First-principles data

P21/c-phase ZrO2 doped with yttrium (6.25% of cations), with oxygen vacancies on 1.56% of oxygen sites for charge compensation and on another 1.56% without compensation, zero external stress, random alloy modelled by one Zr30Y2O62 SQS by HSE06 on r2SCAN+rVV10 geometries (remark: not checked against measurements) → energy relative to the polar Pca21 phase -50.4 meV per formula unit
antiparallel-stacked bilayer SnSe2 (AbC CbA), with -2% biaxial strain applied, stacking notation starts at the bottom, capitals mark anions by rev-vdW-DF2 (remark: not checked against measurements; sensitive to the choice of valence shells) → energy relative to AbC AcB stacking 94.01 meV per unit cell, interlayer spacing between the facing atomic planes 3.789 Å
aqueous-phase [Ta(HPO4)(OH)3(H2O)2], distorted octahedral, singlet, ligand bound by 1 phosphoryl O, protonated at phosphoryl O; ligand, in any protonation state: phosphate by ωB97M-V/SMD//B3LYP-D4 with no outer waters → Wiberg bond order from Ta to the ligand's phosphoryl O 0.75, lowest Wiberg bond order from Ta to hydroxide 0.97, highest Wiberg bond order from Ta to hydroxide 1.02, lowest Wiberg bond order from Ta to water 0.31, highest Wiberg bond order from Ta to water 0.39
freestanding (110)-oriented rutile TiO2 (P42/mnm) film 4 cation layers thick, 1 adsorbed H2O per face in a 2×1 cell (38 Å²) by LDA on r2SCAN+rVV10 geometries (remark: not checked against measurements; these methods wrongly put other TiO2 phases below rutile) → energy relative to the bulk rutile (P42/mnm) phase and free H2O at 0 K 80.7 meV per cation
an isolated pair of neutral Se and Te atoms, lowest electronic state found, relative to the separate atoms by scalar-relativistic Hartree-Fock (remark: not checked against measurements) → interaction energy (0.3 Å apart) 10472.0 eV, interaction energy (0.35 Å apart) 7123.0 eV, interaction energy (0.4 Å apart) 5009.9 eV, interaction energy (0.45 Å apart) 3526.3 eV, interaction energy (0.5 Å apart) 2561.1 eV, interaction energy (0.6 Å apart) 1458.7 eV
exchange reaction CrO2Cl2(g) + Al(CH3)3(g) → CrO2(CH3)Cl(g) + Al(CH3)2Cl(g) by PBE0-D3(BJ)//ωB97X-D3(BJ) (remark: not checked against measurements) → activation enthalpy at 298 K (from separated reactants, singlet path) -2.6 kJ/mol
NiSi2, open [11-2] step on the (111) surface, fluorite phase, monolayer step from vicinal (132), unreconstructed 7.6 Å terraces topped by an intact Si-Ni-Si triple layer, edge termination ranked second in stability by PBEsol at the middle of the chemical potential range, its most undercoordinated atom Si with 5 neighbors, 1 extra Si per repeat unit beyond bulk and terraces, values for the Si having 7 neighbors out to 2.80 Å by GGA-PBEsol → outward displacement from the bulk site (normal to the vicinal surface) -0.01 Å, mean change in its bond lengths from the bulk -0.6 %
wurtzite BeO (P63mc), Ga_Be defect, q = +1 by PBEsol (partly with r2SCAN force constants) + T-matrix (remark: not checked against measurements; the defect's scattering is probably a little low; a weak resonance can come from the cell's size) → resonant phonon-scattering frequency 5.0 THz